Computed values

* AuCu$_5$Sn$_2$ [Amm2, #38]: optB86b-vdW (remark: doubtful) density of states within about 0.2 eV of the Fermi level 0.273 states/eV per atom
* Mo4Cu3Pt [Fmm2], on the lattice of Mo4Ir3Pt: rev-vdW-DF2 density of states within about 0.2 eV of the Fermi level 0.704 states/eV per atom
* SnWS$_2$Se$_2$ [Cm, #8]: HSE density of states within about 0.2 eV of the Fermi level 0.240 states/eV per atom
* Rh$_2$Sn$_3$Ge [Fmm2, #42]: r²SCAN density of states within about 0.2 eV of the Fermi level 0.376 states/eV per atom
* PdPtIn$_2$ [Fm$\bar{3}$m, #225]: HSE density of states within about 0.2 eV of the Fermi level 0.269 states/eV per atom, mean Fermi velocity 13.03 10⁵ m/s, shear modulus (Hill average) 35.35 GPa, Young's modulus (Hill average) 98.06 GPa, elastic constant C11 167.2 GPa, elastic constant C12 133.5 GPa
* Nb2Rh [I4/mcm]: AM05 density of states within about 0.2 eV of the Fermi level 0.824 states/eV per atom
* Mn$_2$CoGa [F$\bar{4}$3m, #216], +2.4% (001) biaxial strain: PBEsol+SOC density of states within about 0.2 eV of the Fermi level 1.069 states/eV per atom, largest spin moment on one atom 3.112 μB, largest orbital moment on one atom, in size 0.059 μB
* Cu5Al [F-43m]: LDA density of states within about 0.2 eV of the Fermi level 0.430 states/eV per atom